DFT results

At the rev-vdW-DF2 level, C-precovered Mo(110) (5.3 C per nm²) with adsorbed MoCl2 (1.12 nm² surface supercell) (remark: the surface itself rearranges; the layer has a lower arrangement that the search missed) shows a sum of net atomic Bader charges over the adsorbate of -0.74 e, a work function shift upon adsorption of -0.27 eV and a maximum harmonic vibrational wavenumber of the adsorbate of 304 cm^-1. At the r²SCAN level, the 96 O atoms in amorphous 3:1:2 indium-gallium-zinc oxide (pristine, quenched model 1) (remark: not checked against measurements; a learned potential made the glass) shows a mean initial-state O 1s core-level shift (CLS) of the 3 sites with 3 In and 1 Ga nearest neighbours, relative to the mean binding energy of all O sites of -0.08 eV, a mean initial-state O 1s core-level shift (CLS) of the 21 sites with 3 In and 1 Zn nearest neighbours, relative to the mean binding energy of all O sites of 0.08 eV, a mean initial-state O 1s BE shift of the 6 atoms with 4 In nearest neighbors (vs. the overall O mean) of 0.03 eV, a mean initial-state O 1s core-level shift (CLS) of the 3 sites with 1 In and 2 Ga nearest neighbours, relative to the mean binding energy of all O sites of 0.46 eV, an average initial-state O 1s binding energy shift of the 8 atoms coordinated by 1 In, 1 Ga and 1 Zn relative to the overall O average of -0.14 eV and an average initial-state O 1s binding energy shift of the 7 atoms coordinated by 1 In, 1 Ga and 2 Zn relative to the overall O average of 0.25 eV. At the HSE06 on r2SCAN geometries level, heavily silicon-doped germanium (Fd-3m, 3.12% of sites substituted, 1.4×10²¹ cm⁻³) (periodic dopants in the neutral charge state, undoped r2SCAN lattice vectors, spin-orbit effects omitted, bottom of the conduction band taken at L) (remark: not checked against measurements) shows a host-core-aligned shift of the valence band maximum (VBM) with doping of -0.020 eV, an unfolded spectral weight of the valence band maximum of 100 %, a projection of the VBM state onto Si of 1.9 %, a shift of the conduction band minimum on doping, referenced to the host atomic cores of 0.007 eV, a conduction-band-edge spectral weight after doping of 99 % and a proportion of the CBM wavefunction residing on Si of 2.6 %. At the harmonic transition-state theory on rev-vdW-DF2 level, Ir(PF3)3(ads) → Ir(PF3)2(ads) + PF3(ads) on IrSi(011) with Si termination, axes b < a < c (remark: this method missed its lab check on barriers; the saddle has no imaginary mode on a rigid slab) shows a log10(kf/s⁻¹) at 200 °C of 4.8, a log10(kf/s⁻¹) at 300 °C of 6.2, a log10(kf/s⁻¹) at 400 °C of 7.2 and a log10(k_rev/s⁻¹) at 300 °C, per site at unit coverages of 1.3.